Calculated properties

| crystal | space group | system | method | remark | result | lab value |
|---|---|---|---|---|---|---|
| HfS2 | - | sheet | PBE+D3(BJ) | - | ionization energy 6.34 eV | - |
| monoclinic As3Sb | Pm, No. 6 | - | PBEsol | - | lattice constant a 4.151 Å; lattice constant b 3.925 Å; lattice constant c 5.738 Å; density 6.175 g/cm³; mean distance to the nearest neighbour 2.583 Å; β of the conventional cell 94.54 ° | - |
| Cd2Ge2S3Te | Pmmm | - | LAK | - | density of states within about 0.2 eV of the Fermi level 0.091 states/eV per atom | - |
| hexagonal niobium cobalt boride (NbCoB) | P-62m, No. 189 | - | PBEsol | - | density of states within about 0.2 eV of the Fermi level 0.872 states/eV per atom | - |
| tetragonal CuO (cupric oxide) | P4_2/mmc, No. 131 | (001) plane strained biaxially by -1.5% | PBE | - | density of states within about 0.2 eV of the Fermi level 0.574 states/eV per atom; mean Fermi velocity 2.869 10⁵ m/s; energy relative to the unstrained cell 3.362 meV/atom; mean in-plane stress, positive in tension -2.920 GPa | - |
| Al (aluminum) | - | (110) plane strained biaxially by -2.4% | LDA | doubtful: it includes the strain energy of another functional's geometry | energy relative to the unstrained cell -0.987 meV/atom | - |
| β-Nb2N | P-31m | - | PBEsol | - | density 8.428 g/cm³; mean distance to the nearest neighbour 2.142 Å; lattice constant a 5.255 Å; lattice constant c 4.938 Å; mean distance from the Nb site to its 3 nearest neighbours 2.144 Å | a = 5.267, c = 4.988 Å (β); Nb2N (hexagonal close-packed, P63/mmc): density = 8.08 g/cm³ (pycnometry) |
| S3SeZr2 | - | two-dimensional crystal, using the Sn2S3Se cell parameters | PBE+SOC | - | ionization energy 6.02 eV | - |
| NbWSi4 | C2/m | +1.5% uniaxial strain along [010] | rev-vdW-DF2 | - | density of states within about 0.2 eV of the Fermi level 0.256 states/eV per atom | - |
| monoclinic yttrium scandium indium nitride (YSc2InN4) | P2/m, No. 10 | ε_[001] = -0.5%, uniaxial | PET-MAD-S 1.6 (machine-learned potential) | - | volume 12.5 Å³/atom | - |
| trigonal MoPtSeTe3 | P3m1, No. 156 | - | LDA | - | density of states within about 0.2 eV of the Fermi level 0.427 states/eV per atom | - |
| cubic CaHgBi intermetallic | F-43m, No. 216 | using the CaAuBi cell parameters | PBEsol | - | lowest optical phonon at the zone centre (negative if imaginary) 105.9 cm⁻¹ | - |
| HfZrCl8 | P2 | +1% biaxial strain in the (001) plane | PBE+D3(BJ) | - | energy relative to the unstrained cell 0.278 meV/atom; mean in-plane stress, positive in tension 0.319 GPa | - |
| hexagonal MgS (magnesium sulfide) | P6_3mc, No. 186 | ε_[1-100] = -1%, uniaxial | PBE | - | mean electron mass 0.26 m_e | - |
| monoclinic LaScO3 (lanthanum scandate) | C2/m, No. 12 | - | PBE | - | shortest distance from O to its first shell of neighbours 1.975 Å; longest distance from O to its first shell of neighbours 2.644 Å | - |
| wurtzite aluminum antimonide | P6_3mc, No. 186 | - | PBE | - | bulk modulus 50 GPa | AlSb (F-43m): bulk modulus = 58.1 GPa |